First-principles data

Formula & Symmetry & Functional & Result \\
\hline
monoclinic Ba$_{2}$SiSe$_{2}$S$_{2}$ & P2$_{1}$/m, No. 11 & r²SCAN with spin–orbit coupling & valence spin splitting 0.00 meV; valence spin splitting coefficient α 0.00 eV Å; conduction spin splitting 0.00 meV; conduction spin splitting coefficient α 0.00 eV Å \\
orthorhombic TlBa$_{2}$LaO$_{5}$ & Cmc2$_{1}$, No. 36 & r²SCAN with spin–orbit coupling & valence spin splitting 57 meV; conduction spin splitting 0.00 meV; conduction spin splitting coefficient α 0.10 eV Å \\
NaCaGeBr5 & C2/c & r²SCAN with spin–orbit coupling & valence spin splitting 0.00 meV; valence spin splitting coefficient α 0.00 eV Å; conduction spin splitting 0.00 meV; conduction spin splitting coefficient α 0.00 eV Å \\
monoclinic Cs$_{2}$GaBSe$_{4}$ & C2, No. 5 & r²SCAN with spin–orbit coupling & valence spin splitting 8 meV; conduction spin splitting 14 meV \\
tetragonal RbKMg$_{2}$P$_{2}$ & P4mm, No. 99 & r²SCAN with spin–orbit coupling & valence spin splitting 0.00 meV; conduction spin splitting 0.00 meV \\
C10H18Al2N2O12 & C2 & r²SCAN with spin–orbit coupling & valence spin splitting 0.00 meV; conduction spin splitting 0.00 meV \\
NaLiHg2Cl6 & R-3 & r²SCAN with spin–orbit coupling & valence spin splitting 0.00 meV; valence spin splitting coefficient α 0.00 eV Å; conduction spin splitting 0.00 meV; conduction spin splitting coefficient α 0.00 eV Å \\
CaSnS3 & Pnma & r²SCAN with spin–orbit coupling & valence spin splitting 0.00 meV; valence spin splitting coefficient α 0.00 eV Å; conduction spin splitting 0.00 meV; conduction spin splitting coefficient α 0.00 eV Å \\
RbK3Te2 & P-4m2 & r²SCAN with spin–orbit coupling & valence spin splitting 0.00 meV; conduction spin splitting 0.00 meV \\
LiTl2AsBr6 & R-3, #148 & r²SCAN with spin–orbit coupling & valence spin splitting 0.00 meV; valence spin splitting coefficient α 0.00 eV Å; conduction spin splitting 0.00 meV; conduction spin splitting coefficient α 0.00 eV Å \\
orthorhombic K$_{2}$UOSe$_{3}$ & Immm, No. 71 & r²SCAN with spin–orbit coupling & valence spin splitting 0.00 meV; valence spin splitting coefficient α 0.00 eV Å; conduction spin splitting 0.00 meV; conduction spin splitting coefficient α 0.00 eV Å \\
monoclinic ScMo$_{2}$O$_{7}$F & P2/c, No. 13 & r²SCAN with spin–orbit coupling & valence spin splitting 0.00 meV; valence spin splitting coefficient α 0.00 eV Å; conduction spin splitting 0.00 meV; conduction spin splitting coefficient α 0.00 eV Å \\
triclinic AlPO$_{4}$ & P$\bar{1}$, No. 2 & r²SCAN with spin–orbit coupling & valence spin splitting 0.00 meV; valence spin splitting coefficient α 0.00 eV Å; conduction spin splitting 0.00 meV; conduction spin splitting coefficient α 0.00 eV Å \\
fülöppite (Pb$_{3}$Sb$_{8}$S$_{15}$) & - & r²SCAN with spin–orbit coupling & valence spin splitting 0.00 meV; valence spin splitting coefficient α 0.00 eV Å; conduction spin splitting 0.00 meV; conduction spin splitting coefficient α 0.00 eV Å \\
triclinic C$_{8}$H$_{11}$NO$_{3}$S$_{2}$ & P$\bar{1}$, No. 2 & r²SCAN with spin–orbit coupling & valence spin splitting 0.00 meV; valence spin splitting coefficient α 0.00 eV Å; conduction spin splitting 0.00 meV; conduction spin splitting coefficient α 0.00 eV Å \\
InWO4F & C2/m & r²SCAN with spin–orbit coupling & valence spin splitting 0.00 meV; valence spin splitting coefficient α 0.00 eV Å; conduction spin splitting 0.00 meV; conduction spin splitting coefficient α 0.00 eV Å \\
triclinic C$_{7}$H$_{8}$O$_{2}$S & P$\bar{1}$, No. 2 & r²SCAN with spin–orbit coupling & valence spin splitting 0.00 meV; valence spin splitting coefficient α 0.00 eV Å; conduction spin splitting 0.00 meV; conduction spin splitting coefficient α 0.00 eV Å \\
C16H14N2O4 & P-1 & r²SCAN with spin–orbit coupling & valence spin splitting 0.00 meV; valence spin splitting coefficient α 0.00 eV Å; conduction spin splitting 0.00 meV; conduction spin splitting coefficient α 0.00 eV Å \\
tetragonal Li$_{2}$SrNb$_{2}$O$_{7}$ & I4/mmm, No. 139 & r²SCAN with spin–orbit coupling & valence spin splitting 0.00 meV; valence spin splitting coefficient α 0.00 eV Å; conduction spin splitting 0.00 meV; conduction spin splitting coefficient α 0.00 eV Å \\
orthorhombic NaCeCuTe$_{3}$ & Cmcm, No. 63 & r²SCAN with spin–orbit coupling & valence spin splitting 0.00 meV; valence spin splitting coefficient α 0.00 eV Å; conduction spin splitting 0.00 meV; conduction spin splitting coefficient α 0.00 eV Å \\
rhombohedral CsTl(BH$_{4}$)$_{2}$ & R$\bar{3}$m, No. 166 & r²SCAN with spin–orbit coupling & valence spin splitting 0.00 meV; valence spin splitting coefficient α 0.00 eV Å; conduction spin splitting 0.00 meV; conduction spin splitting coefficient α 0.00 eV Å \\
orthorhombic S$_{2}$Br$_{2}$ & Aea2, No. 41 & r²SCAN with spin–orbit coupling & valence spin splitting 27 meV; conduction spin splitting 25 meV; conduction spin splitting coefficient α 0.20 eV Å \\
Ti(SeO3)2 & R3 & r²SCAN with spin–orbit coupling & valence spin splitting 0.00 meV; conduction spin splitting 14 meV; conduction spin splitting coefficient α 0.08 eV Å \\
monoclinic Tl$_{5}$InO$_{4}$ & C2/m, No. 12 & r²SCAN with spin–orbit coupling & valence spin splitting 0.00 meV; valence spin splitting coefficient α 0.00 eV Å; conduction spin splitting 0.00 meV; conduction spin splitting coefficient α 0.00 eV Å \\
CsZnAlAs2 & Cmme & r²SCAN with spin–orbit coupling & valence spin splitting 0.00 meV; valence spin splitting coefficient α 0.00 eV Å; conduction spin splitting 0.00 meV; conduction spin splitting coefficient α 0.00 eV Å \\
FrPb2Cl5 & I4/mcm & r²SCAN with spin–orbit coupling & valence spin splitting 0.00 meV; valence spin splitting coefficient α 0.00 eV Å; conduction spin splitting 0.00 meV; conduction spin splitting coefficient α 0.00 eV Å \\
monoclinic ZrS$_{2}$Cl$_{2}$ & C2/m, No. 12 & r²SCAN with spin–orbit coupling & valence spin splitting 0.00 meV; valence spin splitting coefficient α 0.00 eV Å; conduction spin splitting 0.00 meV; conduction spin splitting coefficient α 0.00 eV Å \\
triclinic C$_{26}$H$_{38}$N$_{4}$O$_{8}$P$_{2}$ & P$\bar{1}$, No. 2 & r²SCAN with spin–orbit coupling & valence spin splitting 0.00 meV; valence spin splitting coefficient α 0.00 eV Å; conduction spin splitting 0.00 meV; conduction spin splitting coefficient α 0.00 eV Å \\
monoclinic La$_{2}$ZnNiO$_{6}$ & C2/m, No. 12 & r²SCAN with spin–orbit coupling & valence spin splitting 0.00 meV; valence spin splitting coefficient α 0.00 eV Å; conduction spin splitting 0.00 meV; conduction spin splitting coefficient α 0.00 eV Å \\
C9H8N2O & P21 & r²SCAN with spin–orbit coupling & valence spin splitting 0.00 meV; conduction spin splitting 0.00 meV \\
trigonal TiTaSbO$_{6}$ & P$\bar{3}$1c, No. 163 & r²SCAN with spin–orbit coupling & valence spin splitting 0.00 meV; valence spin splitting coefficient α 0.00 eV Å; conduction spin splitting 0.00 meV; conduction spin splitting coefficient α 0.00 eV Å \\
C10H16O2 & Cc & r²SCAN with spin–orbit coupling & valence spin splitting 2 meV; conduction spin splitting 0.00 meV \\